Computed values

A W atom (bonded to 6 C, and to Si of the surface) of intact adsorbed W(CO)6 on clean (001) face of TiSi2 in the C54 structure (coverage 0.64 per nm²) was studied in r2SCAN+rVV10 (remark: the thin slab distorts; the surface is metastable, as it has a lower form; at best metastable, as a reacted form is lower), where its minimum W–C bond length equals 1.99 angstrom, its W-C bond length (max) equals 2.32 angstrom, its tungsten–silicon bond distance to the surface equals 2.67 angstrom and its height above the topmost non-hydrogen atom of the adsorbate-free surface equals 2.5 angstrom.

the electron-induced dipolar dissociation of gaseous RuCl(CO)3 into Cl⁻ and Ru(CO)3⁺ was studied in ωB97M-V//ωB97X-D3(BJ) (remark: not checked against measurements), where its thermochemical threshold at 0 K equals 7.24 eV.

Within DFT-r2SCAN, a B–S defect pair (B_Si–S_O) in alpha-quartz silicon dioxide in No. 154 (charge -1) is found to have a Bader charge of one O atom 3.4 Å from the defect center of -1.62 e, a Bader charge of one Si atom 3.4 Å from the defect center of 3.23 e, a Bader charge of one O atom 3.7 Å from the defect center of -1.62 e, an average Bader charge of 2 O atoms 3.8 Å from the defect center of -1.62 e, a Bader charge of one Si atom 3.9 Å from the defect center of 3.23 e and a Bader charge of one O atom 4.1 Å from the defect center of -1.62 e.

A surface Zr atom (bonded to 6 O, and to Cl of the adsorbate; 1.0 Å below the adsorbate-free surface's top heavy atom; one of 2 alike) beside intact adsorbed MoO2Cl2 on bare monoclinic ZrO2(-111) (coverage 0.75 per nm²) was studied in r2SCAN on r2SCAN+rVV10 geometries (remark: at best metastable, as a reacted form is lower), where its Q_Bader of Zr (ground state) equals 2.62 e, its q_Bader(Zr) with the core hole (hole charge included) equals 2.65 e and its range of initial-state Zr 3d5/2 core-level shifts among like atoms (max − min) equals 0.12 eV.

Within DFT-PBEsol, substitutional Fe on the Ir site at the 1/2⟨110⟩ edge dislocation in iridium in No. 225 (Burgers vector 1/2⟨110⟩, line along ⟨112⟩, glide plane (111), one defect per 9.4 Å of line) (remark: the same calculation in r2SCAN missed its lab check in other metals) is found to have a segregation energy to the dislocation, sign chosen so that positive means attraction of 0.43 eV.

Within scalar-relativistic ωB97M-V, the Li–Zn pair (neutral atoms, isolated) (lowest electronic state found, head-on collision, by centre-of-mass energy) (remark: not checked against measurements) is found to have a minimum interatomic separation R_min in a collision at 1 eV of 1.938 angstrom, a minimum interatomic separation R_min in a collision at 3 eV of 1.586 angstrom, a minimum interatomic separation R_min in a collision at 10 eV of 1.190 angstrom, a minimum interatomic separation R_min in a collision at 30 eV of 0.889 angstrom, a minimum interatomic separation R_min in a collision at 100 eV of 0.637 angstrom and a minimum interatomic separation R_min in a collision at 300 eV of 0.433 angstrom.

A vacancy of O in β-Ga2O3 in C2/m (on the O site with 3 Ga neighbours at a mean 1.91 Å, net spin 1 μB at charge +1 and 0 μB at charge 0, in a metastable form at charge 0) was studied in DFT-r2SCAN (remark: one charge is never the lowest (negative U); the host also self-traps holes; such barriers missed their lab check, and real ones can be far lower), where its classical hole capture barrier at charge 0 from the configuration coordinate diagram equals 0.09 eV and its Marcus-theory energy barrier to hole capture, initial charge 0 equals 0.11 eV.

Within optB88-vdW//rev-vdW-DF2, the reaction Ru(cymene)* + O* → Ru* + cyclo[C(CH(CH3)2)CH(O)CHC(CH3)CHCH]* on Ru(0001) (cymene: p-cymene) (remark: this method puts whole depositions too far uphill) is found to have a ΔE_r (each adsorbed species calculated separately) of 1.34 eV.